Crystal, System, Method, Remark, ⁶⁹Ga quadrupole coupling constant [MHz], Voronoi spin population of the atom [electrons]
α-gallium mononitride, "Fe_Ga-Be_Ga pair, charge 0, spin 3, about C1 symmetry, nucleus: Ga with 4 N at 1.95 Å, 3.17 Å from the atom with the most spin", DD-PBE0 on HSE06 geometries, a state with opposed spins is lower; not HSE06's ground state, 3.27, 0.009